Sc₃CsO₅ (Cmcm); DFT (r2SCAN); magnetic moment 0.00 μB/atom
Al₃Ga₅PdO₁₄ (R3); DFT (r2SCAN); magnetic moment 0.00 μB/atom
La3NiBi (Pnma); DFT (r2SCAN) (remark: the magnetic order is undecided); magnetic moment 0.19 μB/atom
Pd₇AgO₁₂ (P2/m); DFT (r2SCAN); magnetic moment 0.00 μB/atom
Ga₃Cu₁₂Ni (Im3̄m); r2SCAN-L; magnetic moment 0.00 μB/atom
Bi₇PmLa₇IO₃₂ (P1); DFT (r2SCAN) (remark: 4f moments left out); magnetic moment 0.00 μB/atom
Li2MgAl20 (I4/mmm); DFT (r2SCAN); magnetic moment 0.00 μB/atom
InScNa₂Se₄ (R3̄m); DFT (r2SCAN); magnetic moment 0.00 μB/atom
Cu₂BiSbS₄ (Cm); r2SCAN+D4; magnetic moment 0.00 μB/atom
Lu₃Ba₄HO₇I₂ (I4mm); HSEsol; magnetic moment 0.00 μB/atom
NaC₆Sb₃ (P3̄m1); DFT (r2SCAN); magnetic moment 0.00 μB/atom
Bi₁₅Co₁₃Zr₁₅ (R3m); DFT (r2SCAN); magnetic moment 0.00 μB/atom
BiSI (bismuth sulfoiodide) (P3̄m1); rev-vdW-DF2; magnetic moment 0.00 μB/atom
cubic spinel V₂MgO₄; DFT (r2SCAN) (remark: the magnetic order is undecided); magnetic moment 0.00 μB/atom
Ca3Ir2 (R-3); DFT (r2SCAN) (remark: the magnetic order is undecided); magnetic moment 0.10 μB/atom
Sn₄Rh (I4₁/acd); DFT (r2SCAN); magnetic moment 0.00 μB/atom
Zr₇Mg₁₆SbO₃₂ (P2/m); DFT (r2SCAN); magnetic moment 0.00 μB/atom
Ca2InNb3O10 (P21); DFT (r2SCAN); magnetic moment 0.00 μB/atom
TiSi9C10 (P-4m2); r2SCAN+rVV10; magnetic moment 0.00 μB/atom
Cs2NaBiBr6 (Fm-3m); r2SCAN+rVV10; magnetic moment 0.00 μB/atom
Rh₅Ge₃ (P6₃/mcm); DFT (r2SCAN); magnetic moment 0.00 μB/atom
Mg₂NdP₂ (P3̄m1); DFT (r2SCAN) (remark: 4f moments left out); magnetic moment 0.00 μB/atom
BiSn (R3m); r2SCAN+rVV10; magnetic moment 0.00 μB/atom
Sc6Al4N3 (C2/m); DFT (r2SCAN); magnetic moment 0.00 μB/atom